Computed values

LaTiN2 (space group P4/mmm) by r2SCAN+SOC -> E_f -1.50 eV per atom
V3Ta2TiC6 (space group P4mm) by DFT-HSE06 -> E_f -0.66 eV per atom